First-principles data

Task: estimate the PBEsol on HSE06 geometries result for the Zn_Si defect in α-quartz SiO₂ (charge -1, spin 1/2, about C2 symmetry, nucleus: Si with 4 O at 1.58 to 1.63 Å, 1.58 Å from the atom with the most spin, mean of 2 alike).
Answer: local spin population from Voronoi analysis 0.002 electrons

Task: estimate the r²SCAN with half a core hole result for an O atom (neighbours Zn at 1.95 Å (which has 6 O), Ga at 1.95 Å (6 O), Zn at 2.00 Å (5 O), In at 2.17 Å (7 O)) in amorphous InGaZnO4 (defect-free, quenched sample 7, 1 eV broadening, energy scale calibrated to ZnO's measured peak) (remark: such values missed their lab check; a learned potential made the glass).
Answer: photon energy at which the O K-edge absorption cross section first reaches 0.25 Mb 532.11 eV, center of gravity of the O K-edge absorption from 528 to 548 eV 539.53 eV, energy of the 1st of 3 peaks in the oxygen K-edge X-ray absorption spectrum 534.1 eV, photon energy of O K-edge absorption peak 2 of 3 541.1 eV and E_peak (O K-edge absorption, peak 3 of 3) 545.8 eV